Computed values

tetragonal Mg2CoAg [P4/mmm] was studied in LDA, where its E_f equals -0.01 eV/atom. Within rev-vdW-DF2+SOC, rhombohedral SrNiZn2 [R3m] is found to have an average DOS within approximately ±0.2 eV of the Fermi level of 0.557 states/eV per atom. Within HSE03, Sc6As2PSe3 [C2/m] is found to have a calculated electronic band gap of 0.00 eV. Within r²SCAN, rhombohedral Ga2AlAs2Sb5 [R3m] is found to have an average DOS within approximately ±0.2 eV of the Fermi level of 0.125 states/eV per atom.